DFT-r2SCAN run on NbRhPdCu in I-4m2, no. 119 finished: colour CIELAB (L*) = 80, colour CIELAB (a*) = 3, colour CIELAB (b*) = 1, colour CIELAB (C*) = 3
r2SCAN+rVV10 run on TiS2 (titanium(IV) sulfide) in P63/mmc, no. 194 finished: field gradient Vzz (Ti) = -1.66 ×10²¹ V/m², field gradient's asymmetry (Ti) = 0.00, quadrupole coupling size (Ti) = 9.89 MHz, highest NQR line (Ti) = 2.12 MHz, field gradient Vzz (S) = -1.28 ×10²¹ V/m², field gradient's asymmetry (S) = 0.00
r2SCAN+rVV10 run on K3Sn5Cl3F10 in Cmcm, no. 63 finished: calculated least direct gap with spin-orbit coupling = 3.39 eV
DFT-r2SCAN run on CaIrPdGe2 in I-4m2 finished: bulk modulus = 107 GPa
DFT-r2SCAN run on HfTa3C2 in P-3m1 finished: mean Bader charge (Hf) = 1.51 e, mean Bader charge (Ta) = 0.85 e, mean Bader charge (C) = -2.04 e
DFT-r2SCAN run on LaNbSn in P4/nmm finished: interband ε2 (0.5 eV) = 18, interband ε2 (0.75 eV) = 16, interband ε2 (1 eV) = 16, interband ε2 (1.25 eV) = 20, interband ε2 (1.5 eV) = 22, interband ε2 (2 eV) = 22
DFT-r2SCAN run on Ba6Rh2Au in C2/m, no. 12 finished: mean Bader charge (Ba) = 0.89 e, mean Bader charge (Rh) = -1.82 e, mean Bader charge (Au) = -1.69 e
DFT-r2SCAN run on Ba4Pd3Pt in Pmm2, no. 25 finished: elastic constant (C11) = 58.1 GPa, elastic constant (C12) = 26.7 GPa, elastic constant (C13) = 26.1 GPa, elastic constant (C22) = 54.8 GPa, elastic constant (C23) = 30.8 GPa, elastic constant (C33) = 49.0 GPa
DFT-r2SCAN run on MnCoB in Pmma, no. 51 finished: states at the Fermi level per eV per atom of its element (Mn 3d) = 0.34, states at the Fermi level per eV per atom of its element (Co 3d) = 0.40, states at the Fermi level per eV per atom of its element (B 2p) = 0.17
DFT-r2SCAN run on Ti8FeAu3 in P4/mmm, no. 123 finished: magnetic moment = 0.00 μB per atom
r2SCAN+rVV10 run on USe2Br2 in P-1, no. 2 finished: electron mass within layers = 28 m_e, electron density of states mass = 14 m_e, effective density of conduction states at 300 K = 1.4e+21 per cm³, distance to the next conduction band of its spin = 0.00 eV, hole density of states mass = 24 m_e, effective density of valence states at 300 K = 2.9e+21 per cm³
DFT-r2SCAN run on Au2ZrGa in Fm-3m, no. 225 finished: permittivity at 633 nm (ε1) = -11, permittivity at 633 nm (ε2) = 21